{"formula": "intermetallic MgPdPtAg", "sg": "Pmmm", "xc": "DFT-r2SCAN", "shear modulus of elasticity [GPa]": 52.6, "elastic modulus (E) [GPa]": 141, "Poisson's coefficient ν": 0.33, "density [g/cm3]": 11.4, "K [GPa]": 142, "universal anisotropy index A^U": 1.4}
{"formula": "Hf4SiC2As", "sg": "P-6m2", "xc": "DFT-r2SCAN", "shear modulus of elasticity [GPa]": 113, "elastic modulus (E) [GPa]": 279, "Poisson's coefficient ν": 0.23, "density [g/cm3]": 11.2, "K [GPa]": 173, "universal anisotropy index A^U": 0.19}
{"formula": "CsXeF7 (caesium heptafluoroxenate)", "sg": "P213", "xc": "DFT-r2SCAN", "shear modulus of elasticity [GPa]": 7.1, "elastic modulus (E) [GPa]": 18.5, "Poisson's coefficient ν": 0.31, "density [g/cm3]": 4.26, "K [GPa]": 16.1, "universal anisotropy index A^U": 0.00}
{"formula": "V3MnIr4", "sg": "Cmmm", "xc": "DFT-r2SCAN", "shear modulus of elasticity [GPa]": 125, "elastic modulus (E) [GPa]": 323, "Poisson's coefficient ν": 0.29, "density [g/cm3]": 14.8, "K [GPa]": 255, "universal anisotropy index A^U": 0.81}
{"formula": "Mg5Al7O16", "sg": "P2/m", "xc": "DFT-r2SCAN", "shear modulus of elasticity [GPa]": 88.1, "elastic modulus (E) [GPa]": 229, "Poisson's coefficient ν": 0.30, "density [g/cm3]": 3.49, "K [GPa]": 188, "universal anisotropy index A^U": 0.73}
{"formula": "TiNi6Ge", "sg": "P4/mmm", "xc": "DFT-r2SCAN", "shear modulus of elasticity [GPa]": 100, "elastic modulus (E) [GPa]": 260, "Poisson's coefficient ν": 0.30, "density [g/cm3]": 8.76, "K [GPa]": 214, "universal anisotropy index A^U": 0.58}
{"formula": "BaCr2As2 (barium chromium arsenide)", "sg": "I4/mmm", "xc": "DFT-r2SCAN", "shear modulus of elasticity [GPa]": 30.1, "elastic modulus (E) [GPa]": 76.4, "Poisson's coefficient ν": 0.27, "density [g/cm3]": 5.75, "K [GPa]": 54.9, "universal anisotropy index A^U": 0.39}
{"formula": "intermetallic SrMgAl", "sg": "C2/m", "xc": "DFT-r2SCAN", "shear modulus of elasticity [GPa]": 18.2, "elastic modulus (E) [GPa]": 46.0, "Poisson's coefficient ν": 0.26, "density [g/cm3]": 2.65, "K [GPa]": 30.1, "universal anisotropy index A^U": 2.4}